First-principles data

Ca2Pd4ZnSb3 (P-4m2), neutral Sb vacancy (4-fold site), 30-atom cell by DFT (PBEsol) → density of states within about 0.4 eV of the Fermi level 0.511 states/eV per atom
tetragonal Sc4RuIr3 (I4/mmm), V_Sc⁰ center, 32-atom supercell by DFT (PBEsol) → density of states within about 0.4 eV of the Fermi level 0.441 states/eV per atom
monoclinic Ba3Sr3Ir3AlGa2 (Cm) by HSE06 hybrid DFT → density of states within about 0.4 eV of the Fermi level 0.667 states/eV per atom, energy of mixing from BaSrIrGa and BaSrIrAl in the R3m structure -2.606 meV/atom
Ba2Ga3Al4Ge (P-4m2), Cu substituting for Ge, 1 in 4 by DFT (PBEsol) → density of states within about 0.4 eV of the Fermi level 0.279 states/eV per atom
YB (R-3m), Ga substituting for B, 1 in 14 by DFT (PBEsol) → density of states within about 0.4 eV of the Fermi level 0.733 states/eV per atom
monoclinic TiCu6Al6 (C2/m) by vdW-DF-cx → density of states within about 0.4 eV of the Fermi level 0.323 states/eV per atom
tetragonal Ru4Zn2SnGe (P4/mmm), Pb_Sn center, 1 of 4 replaced by DFT (PBEsol) → density of states within about 0.4 eV of the Fermi level 0.922 states/eV per atom
tetragonal Zn4Ag3 (I4/mmm) by AM05 → density of states within about 0.4 eV of the Fermi level 0.234 states/eV per atom
orthorhombic PbO2 (lead dioxide) (Pnma), Au_Pb center, 1 of 8 replaced by DFT-LDA → density of states within about 0.4 eV of the Fermi level 0.184 states/eV per atom
trigonal Pt2PdSe6 (P-31m) by rVV10 → density of states within about 0.4 eV of the Fermi level 0.321 states/eV per atom
tetragonal Mg2ZrFeRh4 (P4/mmm) by DFT-LDA → density of states within about 0.4 eV of the Fermi level 0.420 states/eV per atom, spin polarisation near the Fermi level -13.54 %, largest spin moment on one atom 3.143 μB
cubic GdIr2 (Fd-3m), Hf_Gd center, 1 of 8 replaced by PBEsol+U → density of states within about 0.4 eV of the Fermi level 0.740 states/eV per atom, spin polarisation near the Fermi level 5.53 %, net spin moment of the cell 49.51 μB, largest spin moment on one atom 6.924 μB
monoclinic Zr3TiTe8 (C2/m), F_i⁰ center, 24-atom supercell by vdW-DF3-opt2 → density of states within about 0.4 eV of the Fermi level 0.355 states/eV per atom
monoclinic Nb2Mo2S7Se (Pm), Br_S center (site 2 of 7), 1 of 14 replaced by rVV10 → density of states within about 0.4 eV of the Fermi level 0.481 states/eV per atom
LaTiSb2 (P4/nmm), neutral Ti vacancy, 32-atom cell by DFT (PBEsol) → density of states within about 0.4 eV of the Fermi level 0.781 states/eV per atom
tetragonal Sc3PtNi2 (P4/mmm), Lu_Sc center (8-fold site), 1 of 12 replaced by DFT (PBEsol) → density of states within about 0.4 eV of the Fermi level 0.654 states/eV per atom
trigonal Pt2Al3 (P-3m1), Mo_Pt center, 1 of 18 replaced by optB88-vdW → density of states within about 0.4 eV of the Fermi level 0.282 states/eV per atom
tetragonal Ga2Sn4BiAs (I-4) by HSE06 hybrid DFT → density of states within about 0.4 eV of the Fermi level 0.053 states/eV per atom, energy of mixing from GaSn2Bi and GaSn2As in the I-42d structure 12.90 meV/atom
monoclinic Ca3Hf2TaN6 (C2/m) by r2SCAN meta-GGA → density of states within about 0.4 eV of the Fermi level 0.152 states/eV per atom
monoclinic HfTiTe4 (P2/m), In_Hf center, 1 of 4 replaced by HSE06+D3(BJ) → density of states within about 0.4 eV of the Fermi level 0.217 states/eV per atom
cubic ZrRuSb (F-43m) by r2SCAN meta-GGA → density of states within about 0.4 eV of the Fermi level 1.080 states/eV per atom
tetragonal VMnGa (I4mm) by HISS → density of states within about 0.4 eV of the Fermi level 0.518 states/eV per atom
trigonal Li2CuAs (P-3m1), Zn_Li center, 1 of 36 replaced by DFT-LDA → density of states within about 0.4 eV of the Fermi level 0.079 states/eV per atom
rhombohedral Ge2Si7C (R3m), V_Si⁰ center (site 5 of 7), 30-atom supercell by r2SCAN meta-GGA → density of states within about 0.4 eV of the Fermi level 0.245 states/eV per atom
tetragonal diiron boride (I4/mcm), Au_Fe center, 1 of 16 replaced by r2SCAN+rVV10 → density of states within about 0.4 eV of the Fermi level 0.429 states/eV per atom, spin polarisation near the Fermi level -42.86 %, net spin moment of the cell 34.98 μB, largest spin moment on one atom 2.630 μB
tetragonal WFePt2 (P4/mmm), Hf_W center, 1 of 8 replaced by DFT (PBEsol) → density of states within about 0.4 eV of the Fermi level 0.689 states/eV per atom, spin polarisation near the Fermi level -26.70 %, net spin moment of the cell 26.48 μB, largest spin moment on one atom 2.992 μB
cubic MnFe2Al (F-43m), Al_Mn⁰ center, 32-atom supercell by r2SCAN meta-GGA → density of states within about 0.4 eV of the Fermi level 0.919 states/eV per atom, spin polarisation near the Fermi level -3.66 %
TaMoS2Te2, W substituting for Ta in a sheet, 1 in 6 by HSE06 hybrid DFT → density of states within about 0.4 eV of the Fermi level 0.310 states/eV per atom
Mg2Sc3Ag (P4/mmm), neutral Mg vacancy, 24-atom cell by OFR2 → density of states within about 0.4 eV of the Fermi level 1.112 states/eV per atom
trigonal Y3AgIn3Ge2 (P31m) by HSEsol → density of states within about 0.4 eV of the Fermi level 0.369 states/eV per atom
rhombohedral Sc4Ir3 (R-3m), Ti_Sc center (7-fold site), 1 of 16 replaced by r2SCAN meta-GGA → density of states within about 0.4 eV of the Fermi level 0.496 states/eV per atom
hexagonal Zr6CoSn2 (P-62m), Co_Sn⁰ center, 27-atom supercell by HSE06 hybrid DFT → density of states within about 0.4 eV of the Fermi level 0.769 states/eV per atom